Calculated properties

compound  symmetry  case  functional  remark  result
BaBiO(AsO$_{4}$)  #2  mobile holes (h⁺)  r2SCAN+SOC  -  thermoelectric power (TEP) at 600 K with doping of 1e+18 per cubic centimetre 724 μV/K; thermoelectric power (TEP) at 600 K with doping of 1e+19 per cubic centimetre 525 μV/K; thermoelectric power (TEP) at 600 K with doping of 1e+20 per cubic centimetre 328 μV/K; thermoelectric power (TEP) at 600 K with doping of 1e+21 per cubic centimetre 140 μV/K
PtSnSe  Pca21  holes  r2SCAN+SOC  The undoped crystal's own electrons and holes change the coefficient by 10 μV/K or more up to 10¹⁹ per cm³ at 600 K and up to 10²⁰ at 900 K, and the second set's often at heavier doping and lower temperature too. Those values, of which some even have their sign reversed, hang on the gap, and on giving electrons and holes the same relaxation time. r2SCAN usually makes a gap too narrow. HSE06 gives these bands a gap of 0.67 eV  thermoelectric power (TEP) at 600 K with doping of 1e+18 per cubic centimetre 191 μV/K; thermoelectric power (TEP) at 600 K with doping of 1e+19 per cubic centimetre 458 μV/K; thermoelectric power (TEP) at 600 K with doping of 1e+20 per cubic centimetre 279 μV/K; thermoelectric power (TEP) at 600 K with doping of 1e+21 per cubic centimetre 109 μV/K
tin(II) oxide carbodiimide (Sn$_{2}$O(CN$_{2}$))  #56  conduction-band electrons  r2SCAN+SOC  -  thermoelectric power (TEP) at 600 K with doping of 1e+18 per cubic centimetre -571 μV/K; thermoelectric power (TEP) at 600 K with doping of 1e+19 per cubic centimetre -374 μV/K; thermoelectric power (TEP) at 600 K with doping of 1e+20 per cubic centimetre -193 μV/K; thermoelectric power (TEP) at 600 K with doping of 1e+21 per cubic centimetre -75 μV/K
SrSnF4  P4/nmm  holes  r2SCAN+SOC  -  thermoelectric power (TEP) at 600 K with doping of 1e+18 per cubic centimetre 796 μV/K; thermoelectric power (TEP) at 600 K with doping of 1e+19 per cubic centimetre 598 μV/K; thermoelectric power (TEP) at 600 K with doping of 1e+20 per cubic centimetre 399 μV/K; thermoelectric power (TEP) at 600 K with doping of 1e+21 per cubic centimetre 200 μV/K
BaIr$_{4}$S$_{8}$  #12  conduction-band electrons  HSE06+SOC  -  thermoelectric power (TEP) at 600 K with doping of 1e+18 per cubic centimetre -692 μV/K; thermoelectric power (TEP) at 600 K with doping of 1e+19 per cubic centimetre -494 μV/K; thermoelectric power (TEP) at 600 K with doping of 1e+20 per cubic centimetre -298 μV/K; thermoelectric power (TEP) at 600 K with doping of 1e+21 per cubic centimetre -118 μV/K
RbSb$_{2}$  #12  mobile holes (h⁺)  r2SCAN+SOC  The undoped crystal's own electrons and holes change the coefficient by 10 μV/K or more up to 10¹⁸ per cm³ at 600 K and up to 10¹⁹ at 900 K, and the second set's often at heavier doping and lower temperature too. Those values, of which some even have their sign reversed, hang on the gap, and on giving electrons and holes the same relaxation time. r2SCAN usually makes a gap too narrow. HSE06 gives these bands a gap of 0.83 eV  thermoelectric power (TEP) at 600 K with doping of 1e+18 per cubic centimetre 495 μV/K; thermoelectric power (TEP) at 600 K with doping of 1e+19 per cubic centimetre 348 μV/K; thermoelectric power (TEP) at 600 K with doping of 1e+20 per cubic centimetre 166 μV/K; thermoelectric power (TEP) at 600 K with doping of 1e+21 per cubic centimetre 47 μV/K
LaCuMgSe$_{3}$  #11  conduction-band electrons  HSE06+SOC  -  thermoelectric power (TEP) at 600 K with doping of 1e+18 per cubic centimetre -505 μV/K; thermoelectric power (TEP) at 600 K with doping of 1e+19 per cubic centimetre -309 μV/K; thermoelectric power (TEP) at 600 K with doping of 1e+20 per cubic centimetre -132 μV/K; thermoelectric power (TEP) at 600 K with doping of 1e+21 per cubic centimetre -53 μV/K
Y$_{3}$Au$_{3}$Sb$_{4}$  #220  conduction-band electrons  r2SCAN+SOC  The undoped crystal's own electrons and holes change the coefficient by 10 μV/K or more up to 10¹⁸ per cm³ at 600 K and up to 10¹⁹ at 900 K, and the second set's often at heavier doping and lower temperature too. Those values hang on the gap, and on giving electrons and holes the same relaxation time. r2SCAN usually makes a gap too narrow. HSE06 gives these bands a gap of 0.86 eV  thermoelectric power (TEP) at 600 K with doping of 1e+18 per cubic centimetre -551 μV/K; thermoelectric power (TEP) at 600 K with doping of 1e+19 per cubic centimetre -367 μV/K; thermoelectric power (TEP) at 600 K with doping of 1e+20 per cubic centimetre -196 μV/K; thermoelectric power (TEP) at 600 K with doping of 1e+21 per cubic centimetre -57 μV/K
HgAs2  P-3m1  holes  r2SCAN+SOC  The undoped crystal's own electrons and holes change the coefficient by 10 μV/K or more up to 10¹⁸ per cm³ at 300 K, up to 10¹⁹ at 600 K and up to 10²⁰ at 900 K, and the second set's often at heavier doping and lower temperature too. Those values, of which some even have their sign reversed, hang on the gap, and on giving electrons and holes the same relaxation time. r2SCAN usually makes a gap too narrow. HSE06 gives these bands a gap of 0.26 eV  thermoelectric power (TEP) at 600 K with doping of 1e+18 per cubic centimetre -51 μV/K; thermoelectric power (TEP) at 600 K with doping of 1e+19 per cubic centimetre 91 μV/K; thermoelectric power (TEP) at 600 K with doping of 1e+20 per cubic centimetre 155 μV/K; thermoelectric power (TEP) at 600 K with doping of 1e+21 per cubic centimetre 39 μV/K
Zn$_{2}$GeS$_{4}$  #121  conduction-band electrons  r2SCAN+SOC  -  thermoelectric power (TEP) at 600 K with doping of 1e+18 per cubic centimetre -615 μV/K; thermoelectric power (TEP) at 600 K with doping of 1e+19 per cubic centimetre -421 μV/K; thermoelectric power (TEP) at 600 K with doping of 1e+20 per cubic centimetre -248 μV/K; thermoelectric power (TEP) at 600 K with doping of 1e+21 per cubic centimetre -114 μV/K
Ag3NSeO3  R3c  holes  r2SCAN+SOC  The undoped crystal's own electrons and holes change the coefficient by 10 μV/K or more up to 10¹⁹ per cm³ at 900 K, and the second set's often at heavier doping and lower temperature too. Those values, of which some even have their sign reversed, hang on the gap, and on giving electrons and holes the same relaxation time. r2SCAN usually makes a gap too narrow. HSE06 gives these bands a gap of 1.84 eV  thermoelectric power (TEP) at 600 K with doping of 1e+18 per cubic centimetre 774 μV/K; thermoelectric power (TEP) at 600 K with doping of 1e+19 per cubic centimetre 583 μV/K; thermoelectric power (TEP) at 600 K with doping of 1e+20 per cubic centimetre 384 μV/K; thermoelectric power (TEP) at 600 K with doping of 1e+21 per cubic centimetre 186 μV/K
Sb$_{2}$SeS$_{2}$  #166  conduction-band electrons  r2SCAN+SOC  The undoped crystal's own electrons and holes change the coefficient by 10 μV/K or more up to 10¹⁸ per cm³ at 600 K and up to 10¹⁹ at 900 K, and the second set's often at heavier doping and lower temperature too. Those values hang on the gap, and on giving electrons and holes the same relaxation time. r2SCAN usually makes a gap too narrow. HSE06 gives these bands a gap of 0.76 eV  thermoelectric power (TEP) at 600 K with doping of 1e+18 per cubic centimetre -413 μV/K; thermoelectric power (TEP) at 600 K with doping of 1e+19 per cubic centimetre -274 μV/K; thermoelectric power (TEP) at 600 K with doping of 1e+20 per cubic centimetre -102 μV/K; thermoelectric power (TEP) at 600 K with doping of 1e+21 per cubic centimetre -90 μV/K
hexagonal B3H12Li2Rb  P6_222, No. 180  hole transport  HSE06+SOC  -  thermoelectric power (TEP) at 600 K with doping of 1e+18 per cubic centimetre 699 μV/K; thermoelectric power (TEP) at 600 K with doping of 1e+19 per cubic centimetre 501 μV/K; thermoelectric power (TEP) at 600 K with doping of 1e+20 per cubic centimetre 307 μV/K; thermoelectric power (TEP) at 600 K with doping of 1e+21 per cubic centimetre 146 μV/K
Ca$_{4}$Hf$_{4}$O$_{11}$  #6  conduction-band electrons  r2SCAN+SOC  The undoped crystal's own electrons and holes change the coefficient by 10 μV/K or more up to 10¹⁸ per cm³ at 900 K, and the second set's often at heavier doping and lower temperature too. Those values hang on the gap, and on giving electrons and holes the same relaxation time. r2SCAN usually makes a gap too narrow. HSE06 gives these bands a gap of 1.52 eV  thermoelectric power (TEP) at 600 K with doping of 1e+18 per cubic centimetre -606 μV/K; thermoelectric power (TEP) at 600 K with doping of 1e+19 per cubic centimetre -409 μV/K; thermoelectric power (TEP) at 600 K with doping of 1e+20 per cubic centimetre -221 μV/K; thermoelectric power (TEP) at 600 K with doping of 1e+21 per cubic centimetre -89 μV/K
Ba$_{3}$Sc$_{2}$TeO$_{9}$  #186  conduction-band electrons  HSE06+SOC  -  thermoelectric power (TEP) at 600 K with doping of 1e+18 per cubic centimetre -559 μV/K; thermoelectric power (TEP) at 600 K with doping of 1e+19 per cubic centimetre -362 μV/K; thermoelectric power (TEP) at 600 K with doping of 1e+20 per cubic centimetre -175 μV/K; thermoelectric power (TEP) at 600 K with doping of 1e+21 per cubic centimetre -44 μV/K
Ba$_{2}$Ca$_{3}$Bi$_{4}$  #14  mobile holes (h⁺)  r2SCAN+SOC  The undoped crystal's own electrons and holes change the coefficient by 10 μV/K or more up to 10¹⁸ per cm³ at 300 K, up to 10¹⁹ at 600 K and up to 10²⁰ at 900 K, and the second set's often at heavier doping and lower temperature too. Those values hang on the gap, and on giving electrons and holes the same relaxation time. r2SCAN usually makes a gap too narrow. HSE06 gives these bands a gap of 0.31 eV  thermoelectric power (TEP) at 600 K with doping of 1e+18 per cubic centimetre 162 μV/K; thermoelectric power (TEP) at 600 K with doping of 1e+19 per cubic centimetre 202 μV/K; thermoelectric power (TEP) at 600 K with doping of 1e+20 per cubic centimetre 171 μV/K; thermoelectric power (TEP) at 600 K with doping of 1e+21 per cubic centimetre 28 μV/K
SrCaAl2Si2N6  P1  electrons  HSE06+SOC  -  thermoelectric power (TEP) at 600 K with doping of 1e+18 per cubic centimetre -680 μV/K; thermoelectric power (TEP) at 600 K with doping of 1e+19 per cubic centimetre -482 μV/K; thermoelectric power (TEP) at 600 K with doping of 1e+20 per cubic centimetre -286 μV/K; thermoelectric power (TEP) at 600 K with doping of 1e+21 per cubic centimetre -118 μV/K
Ga$_{7}$Te$_{10}$  #155  conduction-band electrons  r2SCAN+SOC  The undoped crystal's own electrons and holes change the coefficient by 10 μV/K or more up to 10¹⁸ per cm³ at 900 K, and the second set's often at heavier doping and lower temperature too. Those values hang on the gap, and on giving electrons and holes the same relaxation time. r2SCAN usually makes a gap too narrow. In the DFT code and without spin-orbit coupling, HSE06 gives these bands a gap of 1.58 eV  thermoelectric power (TEP) at 600 K with doping of 1e+18 per cubic centimetre -690 μV/K; thermoelectric power (TEP) at 600 K with doping of 1e+19 per cubic centimetre -492 μV/K; thermoelectric power (TEP) at 600 K with doping of 1e+20 per cubic centimetre -295 μV/K; thermoelectric power (TEP) at 600 K with doping of 1e+21 per cubic centimetre -106 μV/K
BaSr$_{5}$Te$_{6}$  #12  conduction-band electrons  r2SCAN+SOC  -  thermoelectric power (TEP) at 600 K with doping of 1e+18 per cubic centimetre -573 μV/K; thermoelectric power (TEP) at 600 K with doping of 1e+19 per cubic centimetre -376 μV/K; thermoelectric power (TEP) at 600 K with doping of 1e+20 per cubic centimetre -187 μV/K; thermoelectric power (TEP) at 600 K with doping of 1e+21 per cubic centimetre -52 μV/K
perovskite BaZrS3  Pnma  holes  HSE06+SOC  -  thermoelectric power (TEP) at 600 K with doping of 1e+18 per cubic centimetre 733 μV/K; thermoelectric power (TEP) at 600 K with doping of 1e+19 per cubic centimetre 535 μV/K; thermoelectric power (TEP) at 600 K with doping of 1e+20 per cubic centimetre 343 μV/K; thermoelectric power (TEP) at 600 K with doping of 1e+21 per cubic centimetre 169 μV/K
TaN  I41md  holes  HSE06+SOC  -  thermoelectric power (TEP) at 600 K with doping of 1e+18 per cubic centimetre 421 μV/K; thermoelectric power (TEP) at 600 K with doping of 1e+19 per cubic centimetre 231 μV/K; thermoelectric power (TEP) at 600 K with doping of 1e+20 per cubic centimetre 89 μV/K
Bi$_{2}$Sn$_{3}$Se$_{6}$  #166  conduction-band electrons  HSE06+SOC  -  thermoelectric power (TEP) at 600 K with doping of 1e+18 per cubic centimetre 115 μV/K; thermoelectric power (TEP) at 600 K with doping of 1e+19 per cubic centimetre 66 μV/K; thermoelectric power (TEP) at 600 K with doping of 1e+20 per cubic centimetre -103 μV/K
SiO2  Cmc21  holes  r2SCAN+SOC  The holes are so heavy that they may hop rather than move in bands, which the calculation assumes  thermoelectric power (TEP) at 600 K with doping of 1e+18 per cubic centimetre 771 μV/K; thermoelectric power (TEP) at 600 K with doping of 1e+19 per cubic centimetre 573 μV/K; thermoelectric power (TEP) at 600 K with doping of 1e+20 per cubic centimetre 374 μV/K; thermoelectric power (TEP) at 600 K with doping of 1e+21 per cubic centimetre 177 μV/K
CdCON2H4Cl2  P-1  holes  r2SCAN+SOC  The holes are so heavy that they may hop rather than move in bands, which the calculation assumes  thermoelectric power (TEP) at 600 K with doping of 1e+18 per cubic centimetre 812 μV/K; thermoelectric power (TEP) at 600 K with doping of 1e+19 per cubic centimetre 614 μV/K; thermoelectric power (TEP) at 600 K with doping of 1e+20 per cubic centimetre 415 μV/K; thermoelectric power (TEP) at 600 K with doping of 1e+21 per cubic centimetre 214 μV/K
Cu$_{2}$CdGeSe$_{2}$S$_{2}$  #5  conduction-band electrons  HSE06+SOC  -  thermoelectric power (TEP) at 600 K with doping of 1e+18 per cubic centimetre -338 μV/K; thermoelectric power (TEP) at 600 K with doping of 1e+19 per cubic centimetre -156 μV/K; thermoelectric power (TEP) at 600 K with doping of 1e+20 per cubic centimetre -61 μV/K
ordered Zr$_{0.5}$Ti$_{0.5}$O$_{2}$  #1  mobile holes (h⁺)  HSE06+SOC  -  thermoelectric power (TEP) at 600 K with doping of 1e+18 per cubic centimetre 744 μV/K; thermoelectric power (TEP) at 600 K with doping of 1e+19 per cubic centimetre 546 μV/K; thermoelectric power (TEP) at 600 K with doping of 1e+20 per cubic centimetre 349 μV/K; thermoelectric power (TEP) at 600 K with doping of 1e+21 per cubic centimetre 170 μV/K
Ba$_{8}$SrB$_{6}$N$_{12}$  #221  conduction-band electrons  r2SCAN+SOC  -  thermoelectric power (TEP) at 600 K with doping of 1e+18 per cubic centimetre -601 μV/K; thermoelectric power (TEP) at 600 K with doping of 1e+19 per cubic centimetre -406 μV/K; thermoelectric power (TEP) at 600 K with doping of 1e+20 per cubic centimetre -234 μV/K; thermoelectric power (TEP) at 600 K with doping of 1e+21 per cubic centimetre -98 μV/K
KAsOF4  P21/c  holes  r2SCAN+SOC  The holes are so heavy that they may hop rather than move in bands, which the calculation assumes  thermoelectric power (TEP) at 600 K with doping of 1e+18 per cubic centimetre 797 μV/K; thermoelectric power (TEP) at 600 K with doping of 1e+19 per cubic centimetre 599 μV/K; thermoelectric power (TEP) at 600 K with doping of 1e+20 per cubic centimetre 400 μV/K; thermoelectric power (TEP) at 600 K with doping of 1e+21 per cubic centimetre 198 μV/K
Ag$_{2}$GeTe$_{2}$S  #36  mobile holes (h⁺)  r2SCAN+SOC  The undoped crystal's own electrons and holes change the coefficient by 10 μV/K or more up to 10¹⁸ per cm³ at 300 K, up to 10¹⁹ at 600 K and up to 10²⁰ at 900 K, and the second set's often at heavier doping and lower temperature too. Those values, of which some even have their sign reversed, hang on the gap, and on giving electrons and holes the same relaxation time. r2SCAN usually makes a gap too narrow. HSE06 gives these bands a gap of 0.62 eV  thermoelectric power (TEP) at 600 K with doping of 1e+18 per cubic centimetre -108 μV/K; thermoelectric power (TEP) at 600 K with doping of 1e+19 per cubic centimetre 176 μV/K; thermoelectric power (TEP) at 600 K with doping of 1e+20 per cubic centimetre 240 μV/K; thermoelectric power (TEP) at 600 K with doping of 1e+21 per cubic centimetre 92 μV/K
Cs$_{2}$PbO$_{3}$  #63  conduction-band electrons  HSE06+SOC  -  thermoelectric power (TEP) at 600 K with doping of 1e+18 per cubic centimetre -492 μV/K; thermoelectric power (TEP) at 600 K with doping of 1e+19 per cubic centimetre -297 μV/K; thermoelectric power (TEP) at 600 K with doping of 1e+20 per cubic centimetre -125 μV/K; thermoelectric power (TEP) at 600 K with doping of 1e+21 per cubic centimetre -38 μV/K
SrAlO(BO$_{3}$)  #56  conduction-band electrons  r2SCAN+SOC  -  thermoelectric power (TEP) at 600 K with doping of 1e+18 per cubic centimetre -498 μV/K; thermoelectric power (TEP) at 600 K with doping of 1e+19 per cubic centimetre -303 μV/K; thermoelectric power (TEP) at 600 K with doping of 1e+20 per cubic centimetre -128 μV/K
ditin trioxide (Sn$_{2}$O$_{3}$)  #12  mobile holes (h⁺)  HSE06+SOC  -  thermoelectric power (TEP) at 600 K with doping of 1e+18 per cubic centimetre 704 μV/K; thermoelectric power (TEP) at 600 K with doping of 1e+19 per cubic centimetre 505 μV/K; thermoelectric power (TEP) at 600 K with doping of 1e+20 per cubic centimetre 308 μV/K; thermoelectric power (TEP) at 600 K with doping of 1e+21 per cubic centimetre 120 μV/K